DFT results

## α-cristobalite SiO₂(101) with a single-silanol density of 4.9 nm⁻², band of the B-O stretch of O bonded to B and Si (mixed with the symmetric B-O stretch of OH bonded to B; one mode per cell) at the reacting site before the step B-O-H* + HfCl4 → B-O-HfCl3* + HCl (earlier: BCl3 binds at O-H and loses Cl as HCl, then H2O replaces the grafted group's Cl with OH, releasing HCl (twice)), 1.6 nm² cell
r2SCAN+rVV10 results
remark: not checked against measurements
integrated IR absorption intensity per cell, polarised along the surface normal: 240 km/mol

## Si(001)-2×1 with all other surface sites capped by H, band of the Si-H stretch of SiH bonded to Ge and two Si (one mode per cell) at the reacting site after the step Ge2H6(g) → Ge2H5* + H* (at the two atoms of one dimer (bare Si and bare Ge)), 2.4 nm² cell
r2SCAN+rVV10 results
remark: not checked against measurements; the product may have lower forms
integrated IR absorption intensity per cell, polarised along the surface normal: 19 km/mol